GGA-PBE run on Au4N3Cl3 in C2 finished: mean separation ⟨d⟩ between chlorine and its 2 closest neighbors = 2.473 angstrom